Crystal  Symmetry  Case  Functional  Result
RuO<sub>2</sub>  P4<sub>2</sub>/mnm, tetragonal  (001)-plane biaxial strain: -1.2%  GFN1-xTB (tight binding)  strain energy per atom 2.492 meV per atom; avg. in-plane stress (+ = tension) -3.764 GPa
Sr<sub>2</sub>HfSnO<sub>6</sub>  P4/m, tetragonal  (001)-plane biaxial strain: -1%  MACE-MPA-0+D3(BJ) (machine-learned potential)  strain energy per atom 2.491 meV per atom; avg. in-plane stress (+ = tension) -3.006 GPa
Ge5Si  P3m1  -2% biaxial strain in the (0001) plane  PBEsol  strain energy per atom 10.46 meV per atom; avg. in-plane stress (+ = tension) -3.847 GPa
Cd4SSeTe2  P3m1  -0.75% equibiaxial strain in (0001)  MACE-MPA-0 (machine-learned potential)  strain energy per atom 0.800 meV per atom; avg. in-plane stress (+ = tension) -0.530 GPa
ordered Si<sub>0.5</sub>Ge<sub>0.5</sub>  Pmm2, orthorhombic  (001)-plane biaxial strain: -1.5%  PET-MAD-S 1.6 (machine-learned potential)  strain energy per atom 4.070 meV per atom; avg. in-plane stress (+ = tension) -2.069 GPa
W<sub>2</sub>MoSi<sub>6</sub>  C222, orthorhombic  (100)-plane biaxial strain: -2.4%  r2SCAN  strain energy per atom 28.03 meV per atom; avg. in-plane stress (+ = tension) -14.72 GPa
α-Si<sub>3</sub>N<sub>4</sub>  -  -1.5% uniaxial deformation along [0001]  PBEsol  strain energy per atom 2.951 meV per atom; uniaxial tensile stress (negative in compression) -5.869 GPa
alpha-cristobalite SiO<sub>2</sub>  P4<sub>1</sub>2<sub>1</sub>2, tetragonal  (001)-plane biaxial strain: -1.5%  PBEsol  strain energy per atom 1.721 meV per atom; avg. in-plane stress (+ = tension) -0.796 GPa
Pb<sub>4</sub>SnSe<sub>5</sub>  I4/mmm, tetragonal  +1.6% (001) biaxial strain, out-of-plane dimension fixed  PBEsol  strain energy per atom 6.140 meV per atom; avg. in-plane stress (+ = tension) 2.128 GPa
chalcopyrite CuInSe<sub>2</sub>  I-42d, tetragonal  (100)-plane biaxial strain: +1.6%  LDA  strain energy per atom 2.206 meV per atom; avg. in-plane stress (+ = tension) 0.915 GPa
Si4CSn3  Pm  +3% uniaxial strain along [010], other dimensions held  PET-MAD-S 1.6 (machine-learned potential)  strain energy per atom 6.753 meV per atom; uniaxial tensile stress (negative in compression) 3.217 GPa
WAlN<sub>2</sub>  P3m1, trigonal  (0001)-plane biaxial strain: -1.5%  SevenNet-0 (machine-learned potential)  strain energy per atom 4.627 meV per atom; avg. in-plane stress (+ = tension) -4.415 GPa
AlNbO4  Imm2  +2% biaxial strain in the (001) plane  PET-MAD-S 1.6 (machine-learned potential)  strain energy per atom 4.555 meV per atom; avg. in-plane stress (+ = tension) 2.182 GPa
Ag<sub>2</sub>PbSnTe<sub>4</sub>  I-4, tetragonal  +1.6% (001) biaxial strain, out-of-plane dimension fixed  PBEsol  strain energy per atom 4.272 meV per atom; avg. in-plane stress (+ = tension) 1.171 GPa
InAlGa2O6  Cm  +3.6% uniaxial strain along [100], other dimensions held  r2SCAN  strain energy per atom 11.28 meV per atom; uniaxial tensile stress (negative in compression) 7.664 GPa
SnSi<sub>5</sub>C<sub>6</sub>  R3, rhombohedral  -0.75% uniaxial deformation along [1-100]  PET-OMat-S (machine-learned potential)  strain energy per atom 0.779 meV per atom; uniaxial tensile stress (negative in compression) -3.005 GPa
nevskite (BiSe)  -  (0001)-plane biaxial strain: +0.5%  LDA  strain energy per atom 0.335 meV per atom; avg. in-plane stress (+ = tension) 0.409 GPa
Bi3Sb  Pm  +2.25% uniaxial strain along [001], other dimensions held  PBEsol  strain energy per atom 3.203 meV per atom; uniaxial tensile stress (negative in compression) 1.402 GPa
moissanite-6H (SiC)  -  (11-20)-plane biaxial strain: -2.4%  EDIP (force field)  strain energy per atom 18.52 meV per atom; avg. in-plane stress (+ = tension) -12.01 GPa
ZnSiO<sub>3</sub>  R32, rhombohedral  +2.4% uniaxial deformation along [0001]  LDA  strain energy per atom 6.183 meV per atom; uniaxial tensile stress (negative in compression) 9.501 GPa
CuMnO<sub>2</sub>  P-1, triclinic  +2.4% (100) biaxial strain, out-of-plane dimension fixed  PET-OMat-S (machine-learned potential)  strain energy per atom 13.49 meV per atom; avg. in-plane stress (+ = tension) 7.038 GPa
Ba3Zr2TiO9  P4/mmm  +1% uniaxial strain along [110], other dimensions held  rigid-ion Morse (force field)  strain energy per atom 1.314 meV per atom; uniaxial tensile stress (negative in compression) 2.939 GPa
InAlAsSb  P3m1  +1.5% biaxial strain in the (10-10) plane  SevenNet-0 (machine-learned potential)  strain energy per atom 3.038 meV per atom; avg. in-plane stress (+ = tension) 1.066 GPa
FeCo3  P4/mmm  +2% biaxial strain in the (100) plane, other dimensions held  MEAM (force field)  strain energy per atom 13.90 meV per atom; avg. in-plane stress (+ = tension) 8.899 GPa